Computed values

1. Rh(CH2CHCH2)3 adsorbed on Rh(111) already carrying 5.7 NH adsorbates per square nanometre, supercell area of 1.57 nm²: optB88-vdW//rev-vdW-DF2 (remark: the same calculation in rev-vdW-DF2 missed its lab check on clean surfaces; it may split as it lands; it binds differently on the clean surface) change in adsorption energy relative to the clean surface (positive = weaker binding) 0.43 eV
2. COOH adsorbate on the Ru(0001) slab with a pre-existing adlayer of 1.9 Cp rings/nm², supercell area of 1.59 nm²: optB88-vdW//rev-vdW-DF2 (remark: the same calculation in rev-vdW-DF2 missed its lab check on clean surfaces; the clean surface's cell may differ in width) change in adsorption energy relative to the clean surface (positive = weaker binding) -0.12 eV
3. MoI2 adsorbed on the Mo(110) surface precovered with 6.2 × 10^14 O atoms/cm², supercell area of 1.12 nm²: RPBE//rev-vdW-DF2 (remark: the same calculation in rev-vdW-DF2 missed its lab check on clean surfaces; the layer rearranges into a higher form than its reference, and a lower one may exist; a bond is so stretched that an adsorbate may be little more than its pieces; an adsorbed state may be short-lived) change in adsorption energy relative to the clean surface (positive = weaker binding) 1.34 eV
4. MoO2Cl2 adsorbed on Si-terminated tetragonal MoSi2(112) precovered with 8.1 Cl per nm², 1.24 nm² cell: rev-vdW-DF2 (remark: this method missed its lab check on clean surfaces; the surface itself rearranges; the layer rearranges into a higher form than its reference, and a lower one may exist; it may split as it lands; an adsorbed state may be short-lived; the layer has a lower arrangement that the search missed; may include a further rebuilding of the surface) change in adsorption energy relative to the clean surface (positive = weaker binding) 1.91 eV
5. O2 adsorbed on Ir(111) precovered with 1.2 (EtCp) per nm², 1.61 nm² cell: r2SCAN+rVV10//rev-vdW-DF2 (remark: the same calculation in rev-vdW-DF2 missed its lab check on clean surfaces; the clean surface's cell may differ in width) change in adsorption energy relative to the clean surface (positive = weaker binding) -0.16 eV
6. SiH3SiHSiH3 adsorbed on the CH2CHCH2-precovered Si-terminated CoSi2(111) surface (6.3 CH2CHCH2/nm²), supercell area of 1.12 nm²: RPBE//rev-vdW-DF2 (remark: the same calculation in rev-vdW-DF2 missed its lab check on clean surfaces; the surface itself rearranges; an adsorbed state may be short-lived; a bond is so stretched that an adsorbate may be little more than its pieces; the search may have missed a lower arrangement of the layer; it binds differently on the clean surface) change in adsorption energy relative to the clean surface (positive = weaker binding) 2.35 eV
7. RuCp2 adsorbed on Al-terminated RuAl(100) precovered with 14.9 Al per nm², supercell area of 1.61 nm²: r2SCAN+rVV10//rev-vdW-DF2 (remark: the same calculation in rev-vdW-DF2 missed its lab check on clean surfaces; the layer is metastable; it binds differently on the clean surface) change in adsorption energy relative to the clean surface (positive = weaker binding) -0.17 eV
8. Ni(Me-amd) adsorbed on Al/Ni-terminated NiAl(110) precovered with 4.9 CN per nm², 1.64 nm² cell, Me-amd: N,N'-dimethylacetamidinate: RPBE//rev-vdW-DF2 (remark: the same calculation in rev-vdW-DF2 missed its lab check on clean surfaces; the clean surface's cell may differ in width; it binds differently on the clean surface) change in adsorption energy relative to the clean surface (positive = weaker binding) -0.01 eV
9. SiH2Cl2 on Ni/Si-terminated NiSi(111) with preadsorbed Cp (1.9 nm⁻²), supercell area of 1.54 nm²: optB88-vdW//rev-vdW-DF2 (remark: the same calculation in rev-vdW-DF2 missed its lab check on clean surfaces; an adsorbed state may be short-lived; the clean surface's cell may differ in width) change in adsorption energy relative to the clean surface (positive = weaker binding) -0.09 eV
10. CuCl on the CH3CH(CH2)CH3-modified CuAl2(001) slab (θ phase, aluminum termination, initial CH3CH(CH2)CH3 surface density 3.4 per nm²), supercell area of 1.46 nm²: r2SCAN+rVV10//rev-vdW-DF2 (remark: the same calculation in rev-vdW-DF2 missed its lab check on clean surfaces; the surface itself rearranges; an adsorbed state may be short-lived) change in adsorption energy relative to the clean surface (positive = weaker binding) 0.00 eV